When interstitial Li in amorphous GeS2 (charge 0, mean over cells) is calculated with HSE06 on r2SCAN geometries (remark: not checked against measurements; a learned potential made the glass; charge or spin leaves the guest in some cells; the guest binds to a flaw of the glass in some cells; the glass settles at the lowest site, which raises the barrier), the E_m (10 Å, from lowest-energy site) is 0.61 eV.

We ran LAK on r2SCAN geometries on a Ga atom (bonded to 4 O; 3.50 Å from the defect) at an O vacancy holding one H (charge -1; as H on metal; the missing O was bonded to 2 Ga and 1 Zn; nearest metals Ga at 1.7 Å, Ga at 2.0 Å, Zn at 2.2 Å, Ga at 3.6 Å and Ga at 3.6 Å) in amorphous ternary oxide containing gallium and zinc in a mole ratio of 1 to 1 (remark: such values missed their lab check; a learned potential made the glass; metals trap two of the electrons) and found that its ⁷¹Ga QCC (C_Q) is -15.8 MHz.

We ran LAK on r2SCAN geometries on an O atom (bonded to 3 In; 2.89 Å from the defect) at an O vacancy (charge 0; the missing O was bonded to 3 In; nearest metals In at 1.3 Å, In at 1.7 Å, In at 3.4 Å, Zn at 3.5 Å and In at 3.5 Å) in amorphous ternary oxide containing indium and zinc in a mole ratio of 2 to 1 (remark: such values missed their lab check; a learned potential made the glass; the structure isn't a minimum in HSE06; it may ionize in a larger cell; includes a lasting rearrangement of the glass) and found that its C_Q(¹⁷O) is 3.53 MHz.

We ran r2SCAN ΔSCF on a Ge substitutional on Zr adjacent to a N substitutional on O (Ge_Zr–N_O) in baddeleyite (ZrO2) (charge +1, on the O site with 3 Zr at 2.05 to 2.16 Å, atom: Zr with 6 O at 2.03 to 2.30 Å and 1 N at 2.26 Å, 2.3 Å from the defect) (remark: such values missed their lab check, which had only other elements) and found that its Zr 3d BE shift vs. pristine crystal is 0.10 eV, its Zr 3d BE shift due to initial-state effects, relative to the perfect lattice is 0.17 eV and its final-state contribution to the Zr 3d core-level shift relative to the perfect crystal is -0.07 eV.

When a C atom (in C6H5CoO; bonded to H, 2 C and Co, and to Ti of the surface) of the adsorbed product of the step CoCp(CO)2 → Co(C5H5)(CO)* + CO* on bare Ti(0001) (coverage 0.84 per nm²) is calculated with PBEsol ΔSCF on r2SCAN+rVV10 geometries (remark: its lab check passed, but had no case like this; the product may have lower forms), the C 1s core-level binding energy relative to E_F (calibrated against one experimental peak) is 284.93 eV.

When an isolated Ag atom dissolved in sp²-bonded a-BN (charge +1, mean over cells) is calculated with r2SCAN+rVV10 on r2SCAN geometries (remark: not checked against measurements; the glass is a bond-switching model), the E_m (10 Å, from lowest-energy site) is 1.58 eV.

When an Al substitutional on Ge adjacent to an Al substitutional on Ge (Al_Ge–Al_Ge) in α-quartz GeO2 (in its lowest form at each charge) is calculated with DD-r2SCAN (remark: the supercell may bias an open shell's anisotropy; not checked against measurements), the minimum principal component of the elastic dipole tensor, charge state -1, Fermi level at the valence band maximum (positive for expansion) is 0.0 eV, the median eigenvalue of P_ij for q = -1 and E_F = E_v (positive = lattice expansion) is 1.9 eV and the maximum eigenvalue of the elastic dipole tensor P_ij for q = -1 and E_F = E_VBM (positive = expansive) is 3.9 eV.

When the reaction Al(dmae)2* + F* + Hdmae(g) → Al(dmae)3* + HF(g) (dmae = 2-dimethylaminoethoxide) at a top Al atom (originally bonded to 6 F) on α-AlF3(01-12) at its sixfold-coordinated site (1.92 nm² cell) is calculated with ωB97M-V//r2SCAN+rVV10 (remark: not checked against measurements; a state may be metastable; crowded by its periodic images), the ligand uptake energy (negative = exothermic) is 0.15 eV.

We ran DFT (r2SCAN) on N_O point defect close to the interface of amorphous Al2O3 on amorphous InGa3Zn2O8 (1.8 Å into the amorphous Al2O3 from interface 1, at a site bonded to 2 Al + 1 Ga) (remark: one site in one model; the same calculation in HSE06 missed its lab check) and found that its E_t − E_v (0/-1), a-InGa3Zn2O8 is 1.63 eV.

We ran r2SCAN on HSE06 geometries on a N substitutional on O adjacent to a Cu interstitial (N_O–Cu_i) in corundum (Al2O3) (charge +1, spin 1/2, about C1 symmetry, nucleus: Al with 5 O at 1.87 to 1.98 Å and 1 N at 1.99 Å, 3.6 Å from the atom with the most spin) (remark: the isotropic part lacks core polarization) and found that its a_iso(²⁷Al) is 17.8 MHz and its b(²⁷Al) = (A_∥ − A_iso)/2 is 2.24 MHz.

We ran r2SCAN+rVV10 on (001)-oriented polar orthorhombic Hf0.5Zr0.5O2 (space group Pca2_1) between short-circuited tantalum-terminated TaN(111) electrodes (8 cation planes thick, ordered alloy, rock-salt TaN strained to fit the film, abrupt single-domain model, polarization counted from cubic fluorite, with 1/2 O added for each outermost cation at its top interface, polarized away from the top interface, planes counted from the interface that the polarization points away from) (remark: not checked against measurements; an electrode reconstructed) and found that its DOS at the Fermi level in cation layer 7 is 0.0071 per eV per cation and its DOS at the Fermi level in cation layer 8 is 0.17 per eV per cation.

When one added water molecule (whole or as two hydroxyls) in amorphous In-Ga oxide (In:Ga = 2:1) (mean over sites beside voids, Fermi level at the conduction band minimum, against water vapour) is calculated with HISS (remark: a learned potential made the glass; not checked against measurements, and a related check on crystals missed; without dispersion), the defect formation energy in charge state 0, two-hydroxyl configuration is -1.02 eV and the E_f for the molecularly incorporated configuration, charge 0 is -0.35 eV.

When Nb on Hf's site near the interface of monoclinic HfO2(001) on amorphous SiO2 (1.0 Å into the monoclinic HfO2 from interface 2, at a site bonded to 7 O) is calculated with hybrid DFT (HSE06) (remark: one site in one model; this method missed its lab check), the 93Nb isotropic hyperfine interaction at the main spin-bearing atom, charge state 0 is -361.1 MHz.

We ran LAK on r2SCAN+rVV10 geometries on 2H-WSe2 (space group P63/mmc) doped with 2.0×10²¹ cm⁻³ rhenium occupying 12.5% of the tungsten sites (bulk layered crystal, periodic array of neutral dopants, at the undoped r2SCAN+rVV10 lattice, site symmetry mm2, no spin-orbit coupling) (remark: not checked against measurements; another form is close in energy, and other methods may prefer it; its carriers are neither clearly free nor bound) and found that its undoped-host energy of the conduction valley 0.25 of the way from K toward H, measured from the CBM is 0.263 eV, its E_VBM − E_v(K) in the undoped host is 0.223 eV and its doping-induced change in the depth of the K valence valley below the VBM is -0.115 eV.

When the dissociation of adsorbed OCHCC(O)O into adsorbed CHCC(O)O and O on Ir(100) is calculated with optB88-vdW//rev-vdW-DF2 (remark: not checked against measurements), the ΔE_rxn (species adsorbed separately) is 0.26 eV.

When the reaction H2S(g) → S(surface) + H2(g) on S-covered W(110) at a coverage of 7.1 S atoms/nm², starting from the clean surface (0.85 nm² cell) is calculated with RPBE//r2SCAN+rVV10 (remark: r2SCAN+rVV10 missed its lab check), the average ΔE of reaction over the coverage range from zero to the present coverage is -2.40 eV.

When the aqueous cleavage of the Si-N bond of SiF3-N(SiH3)2 (a cluster model of silicon nitride) by water (6 further explicit waters, in pure water, associative path) is calculated with ωB97M-V/SMD//B3LYP-D4 (remark: this method missed its lab check), the E_el(TS4, Si–N cleavage) − E_el(separated reactants) is -48.7 kJ mol⁻¹ and the electronic energy of the product complex relative to the isolated reactants is -81.1 kJ mol⁻¹.

When Re on Zn's site in MgZnSe2 (space group P-4m2) (an ordered alloy) is calculated with hybrid DFT (HSE06) (remark: spin-orbit coupling matters here, and is left out; less sure for a partly filled d or f shell; a charge may not be stable; the host's gap may be too narrow), the (+2/+3) level relative to the valence band maximum is 0.16 eV and the (+2/+3) level's depth below the conduction band minimum is 2.78 eV.

When Fe on Al's site in InAl3As4 (space group P-43m) (an ordered alloy) is calculated with DD-RSH-CAM (remark: this method missed its lab check on levels), the zero-phonon line for electron capture in charge state 0 is 1.60 eV, the relaxation energy E_rel (electron capture, initial charge 0) is 0.14 eV, the mean phonon energy ħω for electron capture at q = 0 is 35 meV, the lower bound on the Huang–Rhys factor S for electron capture in charge state 0 is 3.9, the classical barrier for nonradiative electron capture in the 0 charge state is 3.92 eV and the vertical emission energy for radiative electron capture by the 0 state is 1.46 eV.

We ran HSE06 on r2SCAN geometries on an In atom (neighbours O at 2.17, 2.18, 2.19, 2.21 and 2.31 Å; nearest metal Ga at 2.91 Å; 2.02 Å from the defect) at an O vacancy holding one H (charge 0; as H on metal; the missing O was bonded to 1 In, 1 Ga and 2 Zn; nearest metals Ga at 1.6 Å, In at 2.0 Å, Zn at 2.6 Å, Zn at 2.7 Å and Zn at 2.7 Å) in amorphous In-Ga-Zn oxide (In:Ga:Zn = 5:1:6) (remark: not checked against measurements; a learned potential made the glass; it may ionize in a larger cell; this method's Ga and In couplings were 30 to 70% too small in two measured radicals; the isotropic part lacks core polarization; this form is never the stable one in HSE06) and found that its A_iso(¹¹⁵In) is 1841 MHz, its principal ¹¹⁵In hyperfine coupling constant of least magnitude is 1782 MHz, its A_mid(¹¹⁵In) (hyperfine principal value of intermediate magnitude) is 1782 MHz and its largest-magnitude eigenvalue of the In-115 hyperfine matrix is 1959 MHz.

We ran LC-ωPBE-D3(BJ)/SMD//B3LYP-D4 on the aqueous cleavage of the Ti-O bond of Ti(OH)2F-OTi(OH)3 (a cluster model of TiO2) by HF with H3O⁺ (3 further explicit waters, etchant at 1 mol/L, its parts already together, a path on which the metal first binds the new group) (remark: this method missed its lab check; the change with temperature is unreliable; the metal has fewer neighbors than in many solids, so may react far more easily than its film; the metal may hold too few waters; ωB97M-V's barriers on metals are below measured ones; forms with a further bridge, which can be much lower, were left out) and found that its per-bond log10 TST rate (rate in s⁻¹) for 1 M preassociated etchant at T = 80 °C is 5.9.

We ran harmonic transition-state theory on RPBE//rev-vdW-DF2 on the reaction CH3OH* → CH3O* + H* on Mo(110) precovered with 2.9 (CH3)3CN per nm² (1.75 nm² cell) (remark: any barrier to entering the layer is left out) and found that its log₁₀ of the reaction probability per gas-surface collision at 300 °C, without blocking by the layer is -9.5.

When an ordered monolayer of the thiol C6HF5S (R-SH → RS* + ½ H2, R = pentafluorophenyl) on bare Ni(111) (3.85 molecules per nm², 2 per cell) is calculated with rev-vdW-DF2, the average number of molecule–surface bonds is 3 per molecule and the average adsorbate–substrate bond length d(S–Ni) is 2.16 Å.

When an In atom (neighbours O at 2.12, 2.15, 2.20 and 2.23 Å; H at 1.85 Å; nearest metal In at 3.30 Å; 1.85 Å from the defect) at an O vacancy holding one H (charge +1; as H on metal; the missing O was bonded to 2 In and 2 Ga; nearest metals Ga at 2.1 Å, In at 2.2 Å, Ga at 2.4 Å, In at 2.9 Å and In at 3.4 Å) in amorphous In-Ga oxide (In:Ga = 1:1) is calculated with r2SCAN ΔSCF (remark: not checked against measurements; a learned potential made the glass; the structure isn't a minimum in HSE06; without the cell's charged background, about 0.2 eV higher per unit of positive charge), the In 3d core-level shift (CLS) from the mean In binding energy in the pristine film is 0.52 eV.

When an In atom (bonded to 6 O; 3.77 Å from the defect) at an O vacancy holding one H (charge -1; as H on metal; the missing O was bonded to 1 In and 2 Ga; nearest metals In at 1.8 Å, Ga at 2.0 Å, Ga at 2.2 Å, Ga at 3.3 Å and Ga at 3.5 Å) in amorphous ternary oxide containing indium and gallium in a mole ratio of 1 to 5 is calculated with DFT (r2SCAN) (remark: not checked against measurements; a learned potential made the glass; metals trap two of the electrons, and in HSE06 such forms are almost never as stable as charge +1; without the cell's charged background, about 0.2 eV higher per unit of positive charge; with the core hole its sign may differ), the initial-state In 1s core-level binding energy shift relative to the In average in the defect-free film is -0.31 eV and the initial-state In 1s core-level shift (CLS) from the same atom's binding energy in the pristine structure is 0.00 eV.

When the reaction O-H* + MoF6 → O-MoF5* + HF (first ligand exchange) on m-HfO2(-111) surface with mixed hydroxylation, 2.3 bridging and 2.3 terminal OH per nm² (1.31 nm² cell) is calculated with r2SCAN+rVV10 (remark: a surface atom is also pulled from its site; other bonds change too), the ΔE_ZPE of the overall reaction, from separated reactants to separated products is -0.05 eV.

We ran r2SCAN+rVV10//rev-vdW-DF2 on SiH3Cl(a) → SiH3(a) + Cl(a) on Si-terminated Mo3Si(110) predosed to a coverage of 5.9 I atoms/nm² (1.35 nm² cell) (remark: the same calculation in rev-vdW-DF2 missed its lab check on clean surfaces' barriers; it binds differently on the clean surface) and found that its change in apparent activation energy relative to the clean surface, both measured from the gas phase is 2.67 eV.

When an ordered monolayer of the sulfonic acid C12H26O3S (R-SO3H → RSO3* + H*, R = dodecyl, H* on a surface anion) on pristine GaN(10-10) is calculated with r2SCAN+rVV10 on rev-vdW-DF2 geometries (remark: this kind of calculation missed its lab check), the surface coverage that minimizes the energy per molecule (out of 2.43, 3.04 and 4.06) is 3.04 molecules/nm².

When tetragonal P42/nmc Hf0.75Zr0.25O2 with Mg substituting 3.12% of the cation sites and charge-compensating vacancies on 1.56% of the O sites (stress-free, one quasi-random Hf23Zr8MgO63 cell) is calculated with DFT (r2SCAN) (remark: not checked against measurements), the shortest pseudocubic lattice parameter is 5.070 Å, the intermediate pseudo-cubic cell parameter is 5.070 Å and the longest cell edge in the pseudocubic setting is 5.191 Å.

When Ta_2 supported on β-Si3N4 (10-10) with 4.5 NH2 per nm² and 4.5 NH per nm² (unreacted with the surface) is calculated with HSE06+D3(BJ)//r2SCAN+rVV10 (remark: the same calculation in r2SCAN+rVV10 missed its lab check; may include a change of the surface itself; rests on an intact structure that is metastable against reacting with the surface; the flat form isn't level), the energy change on going from the flat-lying to the heaped or upright form is -0.36 eV.

We ran DFT (PBEsol) on the band of the antisymmetric C-H stretch of CH3 bonded to N (the 2nd highest in wavenumber of 3 such; 2 modes per cell) at the reacting site after the step Hf(NMe2)4 → Hf(NMe2)3* + NMe2* on Ru(0001), with a quarter layer of O in hcp hollows (2×2) (1.0 nm² cell) (remark: the product may have lower forms) and found that its d_avg of the bonds involved in the stretching mode is 1.111 Å.

We ran RPBE//r2SCAN+rVV10 on the etch step (*Ge)2SiCl2 + Cl2(g) → (*Ge)SiCl3 + *GeCl (Cl2 breaking the Si-Ge back bond; once the site has reacted with 1 Cl2) on Cl-terminated Si0.5Ge0.5(100)-(2×1) with one Cl per dimer atom (at the Si that starts bonded to Cl at 2.03, Cl at 2.09, Ge at 2.37 and Ge at 2.43 Å, whose 2.43 Å bond breaks, 1.22 nm² cell) (remark: not checked against measurements; includes the strain of a crowded layer; one random arrangement of the alloy) and found that its energy of adsorption before reaction (negative = favourable) is 0.22 eV, its energy of the product state with respect to the non-interacting reactants is -1.07 eV and its reaction energy at the most favourable site found (product relative to separated reactants) is -1.45 eV.